A neutral Ga-on-P antisite in GaAl4P4As (I-4) (40-atom cell) was studied in PBEsol, where its total spin magnetic moment of the cell equals 2 μB and its maximum local spin moment equals 0.271 μB.
Cu_Zn (site 1 of 2) in Cd2Zn3O5 (Imm2) (1 out of 9) was studied in r²SCAN, where its total spin magnetic moment of the cell equals 1.003 μB and its maximum local spin moment equals 0.658 μB.
Within r²SCAN+D3(BJ), Zr_Sc (site 3 of 3) in Sc3In2Al3N8 (R3m) (x_Zr = 16.7%) (remark: doubtful) is found to have a total spin magnetic moment of the cell of 0.258 μB and a maximum local spin moment of 0.078 μB.
Within rVV10, vanadium replacing Ti in TiGeSe6 (P-1) (1 out of 4) is found to have a total spin magnetic moment of the cell of 1 μB and a maximum local spin moment of 1.026 μB.
Within TM, Ta_Sn (site 2 of 2) in SnS2 (R-3m) (1 out of 12) (remark: doubtful: the moment doesn't fit the electron count, so bands are partly filled on this k-mesh) is found to have a total spin magnetic moment of the cell of 0.556 μB and a maximum local spin moment of 0.176 μB.
Sn_Se in zinc-blende BeSe (F-43m) (1 out of 27) was studied in PBEsol+SOC (remark: doubtful: the moment doesn't fit the electron count, so bands are partly filled on this k-mesh), where its total spin magnetic moment of the cell equals 1.742 μB, its maximum local spin moment equals 0.463 μB and its magnitude of the largest atomic orbital magnetic moment equals 0.063 μB.
Bi_Si in chalcopyrite MgSiP2 (1 out of 10) was studied in r²SCAN, where its total spin magnetic moment of the cell equals 1 μB and its maximum local spin moment equals 0.115 μB.
Mn substituting for Fe in cubic BaFeO3 (Pm-3m) (1 in 7) was studied in HSE06, where its total spin magnetic moment of the cell equals 27 μB.
Pd_Mo in α-MoO3 (x_Pd = 12.5%) was studied in LDA, where its total spin magnetic moment of the cell equals 2 μB and its maximum local spin moment equals 0.945 μB.
Within r²SCAN+D3(BJ), Li_i× in Sr2ScRuO6 (R-3) (30-atom supercell) (remark: not the ground state) is found to have a total spin magnetic moment of the cell of 8 μB and a maximum local spin moment of 1.623 μB.
Pt_Li in Li4Ca2MgSi2N6 (C2/m) (1 out of 12) was studied in r²SCAN, where its total spin magnetic moment of the cell equals 1 μB and its maximum local spin moment equals 0.315 μB.
V_S× (site 3 of 3) in La3CrAlS7 (P6_3) (24-atom supercell) was studied in r²SCAN+rVV10, where its total spin magnetic moment of the cell equals 8 μB and its maximum local spin moment equals 3.537 μB.
Cu_Zn (site 2 of 2) in ScZn2BiO6 (R3) (1 out of 8) was studied in r²SCAN, where its total spin magnetic moment of the cell equals 1 μB and its maximum local spin moment equals 0.670 μB.
Within r²SCAN, S substituting for Br (site 2 of 3) in CuFeBr3I (P1) (1 in 12) is found to have a total spin magnetic moment of the cell of 1 μB and a maximum local spin moment of 3.760 μB.
P_Se in BaAl2Se2Te2 (Cccm) (1 out of 8) was studied in PBEsol (remark: doubtful: the moment doesn't fit the electron count, so bands are partly filled on this k-mesh), where its total spin magnetic moment of the cell equals 0.854 μB and its maximum local spin moment equals 0.190 μB.
S_O in FeMoO4 (F-43m) (1 out of 16) was studied in HISS, where its total spin magnetic moment of the cell equals 16 μB and its maximum local spin moment equals 3.502 μB.